Compound  Symmetry  Method  Remark  Result
In2GaPBi2  P3m1  PET-OMat-S (machine-learned potential)  -  elastic constant C44 16.17 GPa; Poisson's ratio (Hill average) 0.298; longitudinal speed of sound in a polycrystal 3.146 km/s; transverse speed of sound in a polycrystal 1.687 km/s; elastic Debye temperature 174.3 K
Sc2Ni2Te  P-6m2  PET-OMat-S (machine-learned potential)  -  elastic constant C44 32.62 GPa; Poisson's ratio (Hill average) 0.385
TaWMo3  I4mm  SevenNet-0 (machine-learned potential)  -  elastic constant C44 14.81 GPa; Poisson's ratio (Hill average) 0.451; longitudinal speed of sound in a polycrystal 4.505 km/s; transverse speed of sound in a polycrystal 1.342 km/s; elastic Debye temperature 179.2 K
Ti2TaSb  P4/mmm  PET-OMAD-S (machine-learned potential)  -  elastic constant C44 58.93 GPa; Poisson's ratio (Hill average) 0.326; longitudinal speed of sound in a polycrystal 4.583 km/s; transverse speed of sound in a polycrystal 2.328 km/s; elastic Debye temperature 298.4 K
NbRuPt2  P4/mmm  PET-MAD-S 1.6 (machine-learned potential)  -  elastic constant C44 167.8 GPa; Poisson's ratio (Hill average) 0.238; longitudinal speed of sound in a polycrystal 5.201 km/s; transverse speed of sound in a polycrystal 3.050 km/s; elastic Debye temperature 407.1 K
CaInCrF6  P312  SevenNet-l3i5 (machine-learned potential)  -  elastic constant C44 10.28 GPa; Poisson's ratio (Hill average) 0.347; longitudinal speed of sound in a polycrystal 3.690 km/s; transverse speed of sound in a polycrystal 1.785 km/s; elastic Debye temperature 226.9 K
KCu2BiCl6  R-3  PET-OMAD-S (machine-learned potential)  -  elastic constant C44 4.66 GPa; Poisson's ratio (Hill average) 0.373; longitudinal speed of sound in a polycrystal 2.592 km/s; transverse speed of sound in a polycrystal 1.166 km/s; elastic Debye temperature 128.7 K
Ca2STe  R-3m  PET-OMAD-S (machine-learned potential)  -  elastic constant C44 39.85 GPa; Poisson's ratio (Hill average) 0.231; longitudinal speed of sound in a polycrystal 4.948 km/s; transverse speed of sound in a polycrystal 2.926 km/s; elastic Debye temperature 324.0 K
Y2Zr2Ag  I4/mmm  SevenNet-0 (machine-learned potential)  doubtful: it relaxed to a cell whose proportions differ from the given one's by over 8%  elastic constant C44 14.29 GPa; Poisson's ratio (Hill average) 0.422; longitudinal speed of sound in a polycrystal 3.313 km/s; transverse speed of sound in a polycrystal 1.219 km/s; elastic Debye temperature 139.4 K
ScZr4TaSi4  P4/m  PET-OMat-S (machine-learned potential)  -  elastic constant C44 101.9 GPa; Poisson's ratio (Hill average) 0.239; longitudinal speed of sound in a polycrystal 6.197 km/s; transverse speed of sound in a polycrystal 3.628 km/s; elastic Debye temperature 454.9 K
V4CN  P-3m1  SevenNet-l3i5 (machine-learned potential)  -  elastic constant C44 55.64 GPa; Poisson's ratio (Hill average) 0.360; longitudinal speed of sound in a polycrystal 7.096 km/s; transverse speed of sound in a polycrystal 3.318 km/s; elastic Debye temperature 504.1 K
Ca2CuAl3  R-3m  MACE-MPA-0 (machine-learned potential)  -  elastic constant C44 38.41 GPa; Poisson's ratio (Hill average) 0.225; longitudinal speed of sound in a polycrystal 6.114 km/s; transverse speed of sound in a polycrystal 3.644 km/s; elastic Debye temperature 440.4 K